First-principles data

* calcium aluminum germanide (CaAl3Ge) (#1), As at the Ge position (AsGe), 20% As-doped: DFT-HSE06 (remark: doubtful) density of states within about 0.4 eV of the Fermi level 0.350 states/eV per atom
* intermetallic TiCoAl4 (#38), (0 1 0)-oriented surface, 9.8 Å slab: MACE-MPA-0 (machine-learned potential) surface energy 1.5 J/m2